HPN2 (P212121), neutral N vacancy (3-fold site), 32-atom cell by LDA => total spin moment per cell 1 μB, largest on-site spin moment 0.523 μB
Sc₂Pd₂Ga(001) (Immm, no. 71), 11.5 Å thick film by HISS (remark: doubtful: it includes the strain energy of another functional's geometry) => surface energy per unit area 1.43 J m⁻²
CdZn7S7Se (P3m1) by HSE => calculated largest energy gap near the Fermi level 1.811 eV, calculated E_gap (HOMO-LUMO) 1.811 eV
Nb₆WPt (I4/mmm, no. 139) by GGA-PBEsol (remark: without LO-TO splitting) => maximum zone-center phonon frequency (no LO-TO splitting) 245 cm-1
MgPb₂Se₃ (P-3m1, no. 164), Bi_Se center (next to 6 Pb), 1/12 substitution by HSE (remark: doubtful: it includes the strain energy of another functional's geometry) => substitution energy 2.57 eV
FeRh₄Si₂(10-11) (R-3m, no. 166), 10.4 Å thick film by HSE => vacuum work function 4.40 eV
NbTe₄(100) (P4/mcc, no. 124), 6.5 Å thick film by HSE => calculated band gap 0.00 eV; vs experiment: bulk NbTe4 (P4/mcc): band gap = 0 eV (metallic, no gap)
Ti₃Ta₂C₄(001) (C2/m, no. 12), 19.6 Å thick film by SCAN+rVV10 => vacuum work function 3.87 eV
BaMn₂Bi₂(101) (I4/mmm, no. 139), 4.3 Å thick film by r²SCAN (remark: not the ground state) => vacuum work function 3.42 eV
Ca₂Ni (Pnma, no. 62) by HSE (remark: doubtful: it includes the strain energy of another functional's geometry) => E_form -0.08 eV atom⁻¹
La2YLuO4Te2 (Amm2) by LDA => E_form -3.22 eV atom⁻¹
LuGaB₂O₅N (P1, no. 1), two widely spaced dopants by HSE => calculated largest energy gap near the Fermi level 2.986 eV, calculated E_gap (HOMO-LUMO) 2.986 eV, total spin moment per cell 2 μB, largest on-site spin moment 0.508 μB, defect pairing energy (negative when pairing is favourable) -0.017 eV